Simulation summary

Si28B6P4O75 glass (a borophosphosilicate with Si, B and P in the atomic proportions 14:3:2), reaction P-O + HBr → P-Br + H-O of one molecule with one P-O bond, at one 1.58 Å bond picked as typical, with the attacked P bonded to 4 O, and the leaving O to 1 B and 1 P at an angle of 140° to the bond by r2SCAN on r2SCAN+rVV10 geometries (remark: not checked against measurements; the glass is a bond-switching model) => energy of the unreacted molecule adjacent to the bond vs. the isolated molecule and guest-free glass -0.09 eV